Simulation summary

| compound | symmetry | case | theory | energy relative to the unstrained structure [meV per atom] | average in-plane stress (tensile positive) [GPa] |
|---|---|---|---|---|---|
| Sc2S3 | R-3c | +1.6% biaxial strain in the (11-20) plane | DFT-LDA | 3.941 | 1.959 |
| InGa3AsBi3 | Amm2, no. 38 | (001)-plane biaxial strain: +1%, cell clamped out of plane | DFT-LDA | 1.820 | 1.053 |